formula & symmetry & system & theory & remark & result & expt. \\
\hline
W2Ir5Pt & #38 & V_Pt^0, 32-atom cell & r2SCAN-L & - & density of states within about 0.4 eV of the Fermi level 0.632 states/eV per atom & - \\
MgSn2ZnO4 & #6 & N_O (site 1 of 4), 1 in 16 & r2SCAN+D3(BJ) & - & calculated widest gap near the Fermi level 1.595 eV; calculated gap between filled and empty levels 0.080 eV & - \\
KBiTe2(11-20) surface & #166 & 6.8 Å film & GGA-PBEsol & - & ionization energy 4.28 eV & - \\
NbMo4 & #69 & - & r²SCAN & - & density of states within about 0.2 eV of the Fermi level 0.523 states/eV per atom & - \\
karrooite (magnesium dititanate) & - & Ca_Ti, 1 in 12 & GGA-PBEsol & - & calculated widest gap near the Fermi level 2.084 eV; calculated gap between filled and empty levels 0.000 eV & undoped MgTi2O5 (Cmcm): band gap = 3.6 eV (298 K) \\
iron disilicide (FeSi2) & #64 & Ti_Fe (site 2 of 2), 1 in 8 & HSE & doubtful: the cell isn't fully relaxed & calculated widest gap near the Fermi level 0.475 eV; calculated gap between filled and empty levels 0.339 eV & undoped FeSi2 (β, Cmce): band gap = 0.86 eV (quasidirect) \\
Ga4AlAs4Sb(11-20) surface & #160 & 4.1 Å film & GGA-PBEsol & - & electron affinity 3.75 eV & - \\
NbW2Mo(010) surface & #71 & 6.7 Å film & HISS & doubtful: it includes the strain energy of another functional's geometry & surface energy 3.78 J/m2 & - \\
CeAl & - & (110) film, about 9 Å thick, with La for the outermost Ce & GGA-PBEsol & - & work function 2.85 eV & - \\
barium orthothiosilicate (Ba2SiS4) & #40 & Ge_Si, 1 in 4 & HSE & - & calculated widest gap near the Fermi level 3.951 eV; calculated gap between filled and empty levels 3.951 eV & - \\
TaNiGa(11-20) surface & #187 & 6.2 Å film & GGA-PBEsol & - & surface energy 2.39 J/m2 & - \\
Mo8C3P & #89 & - & HSE & - & formation energy 0.13 eV/atom & - \\
Sr3PdAl3Ge2 & P-62m & - & HSE & - & elastic constant C33 120.8 GPa; elastic constant C44 55.84 GPa; highest zone-centre vibration of the computed cell 280.6 cm⁻¹; Poisson's ratio (Hill average) 0.229; longitudinal speed of sound in a polycrystal 4.744 km/s; transverse speed of sound in a polycrystal 2.813 km/s & - \\
ilmenite-type lithium metaniobate & #148 & P_O, 1 in 24 & vdW-DF-cx & doubtful: it includes the strain energy of another functional's geometry & substitution energy 7.33 eV & - \\
TiVN(100) surface & #129 & 6.0 Å film & rVV10 & - & work function 3.76 eV & - \\
NaBa3IrO6 & #167 & - & vdW-DF2 & - & density of states within about 0.4 eV of the Fermi level 0.410 states/eV per atom; spin polarisation near the Fermi level -60.41 %; largest spin moment on one atom 1.022 μB & - \\
TiMo3Se8 & Pmm2 & Sb substituting for Se (site 3 of 4), 1 in 16 & r2SCAN+rVV10 & - & lattice constant a 3.360 Å; lattice constant b 12.77 Å; lattice constant c 5.857 Å; mean distance from the doped site to its 3 nearest neighbours 2.736 Å; change in volume per atom 0.203 % & - \\
dipotassium hexafluoronickelate (K2NiF6) & #225 & - & PBEsol+U & - & volume 14.6 Å³/atom & - \\
Ag2Cu7(110) surface & #71 & 6.3 Å film & r2SCAN+SOC & - & work function 4.65 eV & - \\
A15 Mo3Ge & - & Co_Ge, 1 in 8 & MACE-MPA-0 (machine-learned potential) & - & substitution energy 0.89 eV & - \\
FeIrGa & P-62m & (10-10) surface, 4.1 Å film & HSE & - & density of states within about 0.2 eV of the Fermi level 0.365 states/eV per atom; spin polarisation near the Fermi level -5.57 %; largest spin moment on one atom 3.454 μB & - \\
gadolinium digermanate (Gd2Ge2O7) & #1 & V_Gd^0 (site 1 of 4), 44-atom cell, from the pure elements & HSE & doubtful: it includes the strain energy of another functional's geometry & formation energy 15.45 eV & - \\
SrCa4Mg & #123 & - & HSE & doubtful: it includes the strain energy of another functional's geometry & formation energy -0.01 eV/atom & - \\
In2GaP2As & Cm & Si substituting for P (site 2 of 4), 1 in 12 & r²SCAN & - & lattice constant a 18.02 Å; lattice constant b 4.102 Å; lattice constant c 8.259 Å; mean distance from the doped site to its 4 nearest neighbours 2.535 Å; change in volume per atom 0.369 % & - \\
MgCd3S3Te & #8 & As_Te (next to 3 Cd and 1 Mg), 1 in 4 & r²SCAN & - & substitution energy 1.45 eV & - \\
BaIn2Sb & #99 & V_Sb^0, 32-atom cell & HSE & - & density of states within about 0.4 eV of the Fermi level 0.292 states/eV per atom & - \\
Pd6Sn2P & #157 & - & optB88-vdW & - & density of states within about 0.4 eV of the Fermi level 0.293 states/eV per atom & - \\
Sc4RhPd2Ga & R-3m & (10-10) surface, 5.3 Å film & GGA-PBEsol & - & surface energy 1.59 J/m2 & - \\
SnGeC3Si7 & Cm & - & GGA-PBEsol & - & density 3.876 g/cm³; mean distance to the nearest neighbour 2.042 Å; lattice constant a 13.63 Å; lattice constant b 3.316 Å; lattice constant c 8.333 Å; β of the conventional cell 105.3 ° & - \\
ScRu2Ga2 & P4/mbm & (100) surface, 3.5 Å film & r2SCAN+SOC & doubtful: it includes the strain energy of another functional's geometry & surface energy 1.84 J/m2 & - \\
Y2NiAl4Si2 & #12 & Co_Ni, 1 in 4 & r²SCAN & - & density of states within about 0.4 eV of the Fermi level 0.298 states/eV per atom & - \\
WCo5(10-10) surface & #189 & 3.8 Å film & HSE & doubtful: the cells may be in different spin or electronic states, so their differences needn't come from the stated change & net magnetic moment 1.75 μB/atom & - \\